First-principles data

| formula | space group | system | method | result |
|---|---|---|---|---|
| Ti$_3$HfSi$_8$ | C222 | +2% biaxial strain in the (001) plane | DFT-LDA | DOS near E$_F$ (about ±0.4 eV) 0.366 states/eV per atom |
| Zr$_2$Hf$_3$Se$_{10}$ | P-3m1 | - | MACE-MPA-0+D3(BJ) (machine-learned potential) | shear modulus (VRH average) 24.78 GPa; aggregate Young's modulus Y (VRH) 58.55 GPa; single-crystal elastic constant C11 111.7 GPa; single-crystal elastic constant C12 13.76 GPa; single-crystal elastic constant C13 5.35 GPa; single-crystal elastic constant C33 39.16 GPa |